{"compound": "LaCo4Ga", "space_group": "P-6m2, #187", "method": "r2SCAN", "CIE L*": 80, "redness (a*)": 1, "CIELAB b*": 4, "chroma C*": 4}
{"compound": "SrCu6Si2", "space_group": "P4/mmm", "method": "r2SCAN", "CIE L*": 80, "redness (a*)": 1, "CIELAB b*": 4, "chroma C*": 5}